Simulation summary

Al7P2As3Sb2 (R3m), neutral As vacancy (site 3 of 3), 56-atom cell / DFT (LDA) (remark: doubtful: the moment doesn't fit the electron count, so bands are partly filled on this k-mesh) / net magnetic moment of the simulation cell (spin only) 0.549 Bohr magnetons / maximum local spin moment 0.111 Bohr magnetons
orthorhombic AlVO₄ (Pnc2), neutral Al-on-vanadium antisite defect (Al_V), supercell of 24 atoms / AM05+U / net magnetic moment of the simulation cell (spin only) 2.001 Bohr magnetons / maximum local spin moment 0.431 Bohr magnetons
monoclinic Ta₄TiV₃Fe₄ (P2/m) / DFT-PBEsol / formation energy per atom -0.24 eV per atom
orthorhombic Y₂Te₃ (001) surface (Fddd), film thickness 6.4 Å / DFT (LDA) (remark: doubtful: it includes the strain energy of another functional's geometry) / specific surface energy 0.54 J/m^2
rhombohedral V₃C₂ (R-3c) / DFT-r2SCAN / lattice parameter along the a axis 5.061 angstrom / c 13.75 angstrom
tetragonal TiTa₂Ru₄Al (110) surface (P4/mmm), film thickness 4.4 Å / PET-MAD-S 1.6 (machine-learned potential) / specific surface energy 2.48 J/m^2
monoclinic InGa₃N₃As (010) surface (Cm), film thickness 8.7 Å / optB88-vdW (remark: doubtful: it includes the strain energy of another functional's geometry) / specific surface energy 0.56 J/m^2
monoclinic Sr₄Ca₃Au₂ (C2/m) / HISS / D(E) averaged from about 0.4 eV below to about 0.4 eV above E_F 0.729 states/eV per atom
NbRu3Ge2 (P4/mmm) / DFT-PBEsol (remark: without LO-TO splitting) / highest Γ-point phonon frequency 259 cm⁻¹
hexagonal CaCu₂Ge (P6₃/mmc), neutral Cu self-interstitial (Cuᵢ), 32 atoms per supercell, pure elements as reference / DFT-r2SCAN / formation energy E_f 0.45 eV
tetragonal Ca₂Au₂Zn (100) surface (P4/mbm), film thickness 3.7 Å / DFT-PBEsol (remark: doubtful) / D(E) averaged from about 0.2 eV below to about 0.2 eV above E_F 0.552 states/eV per atom
Sb2STe2 (R-3m), As substituting for Sb, 1 in 14 / mTASK / calculated largest gap near E_F 0.683 eV / calculated electronic gap between occupied and empty levels 0.683 eV